| Crystal | Symmetry | System | Method | Volume [Å³ per atom] |
|---|---|---|---|---|
| Ag3NbSeTe3 | R3m | - | GGA-PBEsol | 30 |
| antiperovskite Mg3NSb | - | P = 15 GPa | MACE-MPA-0+D3(BJ) (machine-learned potential) | 14 |